DFT results

DFT (r2SCAN) predicts that As on the Si site at the (011) twin boundary in MnP-type NiSi (X_Si substitutional at the GB, distance to GB plane 2.0 Å, one X atom per 0.66 nm²) (remark: not checked against measurements) has a segregation energy from a substitutional site in bulk NiSi (negative if bound) of -0.09 eV.